Computed values

rutile MoO2, initially P21/c by GGA-PBEsol (remark: doubtful) => density of states N(E) averaged over approximately EF ± 0.2 eV 0.566 states/eV per atom, spin polarisation near the Fermi level 29.20 %
Sn2CGe (P-4m2), pressure: 2 GPa by GGA-PBEsol => density of states N(E) averaged over approximately EF ± 0.2 eV 0.174 states/eV per atom, mean Fermi velocity ⟨vF⟩ 3.955 10⁵ m/s
BaSrSn (Imm2) by GGA-PBE => density of states N(E) averaged over approximately EF ± 0.2 eV 1.060 states/eV per atom
RuIr2Si6 (P-3m1) by GGA-PBEsol => density of states N(E) averaged over approximately EF ± 0.2 eV 0.468 states/eV per atom
Ni3Cu5 (P2/m), (010) plane strained biaxially by +0.75% by revPBE (remark: doubtful) => density of states N(E) averaged over approximately EF ± 0.2 eV 0.923 states/eV per atom
FeNiB2 (Pmn21), +6.75% shear strain between [001] and [010] by optB88-vdW (remark: doubtful) => density of states N(E) averaged over approximately EF ± 0.2 eV 0.367 states/eV per atom
Mg4VN4 (P-43m) by GGA-PBEsol => density of states N(E) averaged over approximately EF ± 0.2 eV 0.333 states/eV per atom, spin polarisation near the Fermi level 99.15 %, largest atomic spin magnetic moment 0.970 μB
HfRu2NiSi4 (Pm) by GGA-PBEsol => density of states N(E) averaged over approximately EF ± 0.2 eV 0.328 states/eV per atom
Ag2CuAl (P4/mmm) by PBE+D3(BJ) => density of states N(E) averaged over approximately EF ± 0.2 eV 0.285 states/eV per atom, mean Fermi velocity ⟨vF⟩ 11.00 10⁵ m/s
ZrCo3B2 (P6/mmm), fixed GdCo3B2 cell by GGA-PBEsol => density of states N(E) averaged over approximately EF ± 0.2 eV 0.562 states/eV per atom, largest atomic spin magnetic moment 0.000 μB
ZrW2MoN4 (P2/m), (001) plane strained biaxially by -2% by GGA-PBE => density of states N(E) averaged over approximately EF ± 0.2 eV 0.403 states/eV per atom
TaMoN (I-4m2) by r2SCAN meta-GGA (remark: doubtful) => density of states N(E) averaged over approximately EF ± 0.2 eV 0.239 states/eV per atom
WCrAs2Cl2 (P-6m2) by PBE+D3(BJ) => density of states N(E) averaged over approximately EF ± 0.2 eV 0.730 states/eV per atom, spin polarisation near the Fermi level 10.14 %, largest atomic spin magnetic moment 0.469 μB
PdAu3Sn (P3m1), -2.25% (0001) biaxial strain, out-of-plane dimension fixed by r2SCAN meta-GGA => density of states N(E) averaged over approximately EF ± 0.2 eV 0.399 states/eV per atom, avg. in-plane stress (+ = tension) -6.883 GPa
Sn2Se3Te (P3m1), fixed Mo2Se3Te cell by DFT-LDA => density of states N(E) averaged over approximately EF ± 0.2 eV 0.566 states/eV per atom
Hf3InN4 (Pm-3m) by DFT-LDA => density of states N(E) averaged over approximately EF ± 0.2 eV 0.305 states/eV per atom
CoPdSi2 (P21), (001) plane strained biaxially by -0.8% by GGA-PBE => density of states N(E) averaged over approximately EF ± 0.2 eV 0.436 states/eV per atom, energy difference ΔE with respect to the unstrained lattice 0.987 meV/atom, avg. in-plane stress (+ = tension) -1.522 GPa
TaNbSi (P3m1) by DFT-LDA => density of states N(E) averaged over approximately EF ± 0.2 eV 0.482 states/eV per atom, mean Fermi velocity ⟨vF⟩ 5.586 10⁵ m/s
MnHg2Ga2 (Fmmm), (001) plane strained biaxially by -2.4% by GGA-PBEsol (remark: not the ground state) => density of states N(E) averaged over approximately EF ± 0.2 eV 0.527 states/eV per atom, spin polarisation near the Fermi level -92.41 %, largest atomic spin magnetic moment 1.212 μB, energy difference ΔE with respect to the unstrained lattice 14.25 meV/atom, avg. in-plane stress (+ = tension) -4.960 GPa
NbTi3C4 (R-3m), +2% (0001) biaxial strain, out-of-plane dimension fixed by GGA-PBE => density of states N(E) averaged over approximately EF ± 0.2 eV 0.248 states/eV per atom
MoReS4 (P-6m2) by DFT-LDA => density of states N(E) averaged over approximately EF ± 0.2 eV 0.526 states/eV per atom
Pt2Ni2GeSi3 (Pm), uniaxial strain ∥ [100]: -0.75% by GGA-PBE => density of states N(E) averaged over approximately EF ± 0.2 eV 0.265 states/eV per atom, energy difference ΔE with respect to the unstrained lattice 0.520 meV/atom, axial stress under uniaxial loading (tensile positive) -1.369 GPa
LuNi2B2C (I4/mmm) by optB88-vdW => density of states N(E) averaged over approximately EF ± 0.2 eV 0.505 states/eV per atom
TaTiSi2 (Cmmm) by GGA-PBEsol => density of states N(E) averaged over approximately EF ± 0.2 eV 0.509 states/eV per atom